DFT results

We ran rev-vdW-DF2 on Magnéli phase V₄O₇ and found that its m_spin(V) is 1.24 Bohr magnetons. When layered LiVO₂ (space group R3̄m) is calculated with MS2, the theoretical Eg (direct) is 1.30 eV. We ran r2SCAN+D3 on GdAlO₃ perovskite (space group Pnma) and found that its formation energy per atom is -3.64 eV/atom. As measured, GdAlO3 (Pnma) has a formation enthalpy of -1785 kJ/mol (perovskite, 298 K). We ran HSEsol on TiRh (space group P4/mmm) and found that its m_spin(Ti) is 0.43 Bohr magnetons.